Simulation summary

DFT-LDA predicts that rhombohedral TiSiC2 in #160 (+2% uniaxial strain along [0001]) has a calculated bandgap of 1.15 eV.
HSE06@PBE predicts that monoclinic ordered Sn0.5Si0.5O2 in #9 (-1.2% uniaxial strain along [010]) has a calculated bandgap of 4.87 eV.
WC gives LaTaO4 in Cmc21 (-1.2% biaxial strain in the (001) plane) a calculated bandgap of 3.51 eV.
GW (G0W0 from LDA) predicts that ScInN2 in P4/mmm has a calculated bandgap of 1.34 eV.